{"formula": "Ga2AlP2Sb", "sg": "Imm2, #44", "case": "iron on the gallium site (FeGa) (next to 2 P and 2 Sb), -2.25% (001) epitaxial strain ({001} in tetragonal indexing), dopant fraction 1/10", "xc": "PBEsol", "substitution energy [eV]": 1.26}